DFT results

LaAs2 (lanthanum diarsenide) in P2_1/c was studied in TASK, where its calculated E_gap equals 0.5 eV.
Ba2CaPbS4 in P2/m was studied in r2SCAN meta-GGA (remark: without LO-TO splitting), where its highest optical phonon frequency at Γ equals 246 1/cm.
Within r2SCAN meta-GGA, W2SiGe in P2/m is found to have an atomic volume of 15 Å^3/atom.
In experiments on unstrained TiC (NaCl type, Fm-3m), the resistivity is 60 μΩ cm. rock salt titanium carbide in Fm-3m (under uniaxial strain of +1.5% in the [001] direction, other dimensions fixed) was studied in DFT (PBEsol), where its room-temperature resistivity equals 13 uOhm cm.